First-principles data

We ran DFT (LDA) on SnZn4Te5 (R-3m, rhombohedral) and found that its mean density of states in a window of roughly ±0.2 eV centred on EF is 0.195 states/eV per atom.

We ran WC on Nb5MoSn2 (P-4m2, tetragonal) (-1% biaxial strain in the (001) plane) and found that its mean density of states in a window of roughly ±0.2 eV centred on EF is 1.060 states/eV per atom.

When Fe2PtMnNi4 (P4/mmm, tetragonal) is calculated with PBEsol+SOC, the mean density of states in a window of roughly ±0.2 eV centred on EF is 1.034 states/eV per atom, the maximum site-projected spin moment is 2.885 μ_B and the max. abs. orbital moment on a single atom is 0.076 μ_B.

We ran DFT-PBEsol on Mg2HfBiO6 (R3, rhombohedral) (+2.4% biaxial strain in the (0001) plane, other dimensions held) and found that its mean density of states in a window of roughly ±0.2 eV centred on EF is 0.478 states/eV per atom, its strain energy Es is 13.90 meV atom⁻¹ and its average in-plane normal stress (+ tensile, − compressive) is 7.827 GPa.